{"formula": "an isolated pair of neutral Li and Br atoms", "case": "lowest electronic state found, relative to the separate atoms", "xc": "scalar-relativistic LDA", "remark": "not checked against measurements", "interatomic potential at 0.1 Å [eV]": 7367.0, "interatomic potential at 0.125 Å [eV]": 5116.6, "interatomic potential at 0.15 Å [eV]": 3706.4, "interatomic potential at 0.2 Å [eV]": 2115.8, "interatomic potential at 0.25 Å [eV]": 1322.3, "interatomic potential at 0.3 Å [eV]": 890.8}
{"formula": "isolated Y⁰–Pt⁰ atom pair", "case": "lowest electronic state found, relative to the separate atoms", "xc": "scalar-relativistic r2SCAN", "remark": "not checked against measurements; lacks spin-orbit coupling, which matters here", "interatomic potential at 1.1 Å [eV]": 145.2, "interatomic potential at 1.2 Å [eV]": 89.04, "interatomic potential at 1.3 Å [eV]": 54.01, "interatomic potential at 1.4 Å [eV]": 31.82, "interatomic potential at 1.5 Å [eV]": 17.59, "interatomic potential at 1.6 Å [eV]": 8.531}